First-principles data

## Pd3Se2 [R32], (0001) surface, 13.0 Å film
DFT (LDA) results
electronic density of states near the Fermi level (within about 0.2 eV): 0.670 states/eV per atom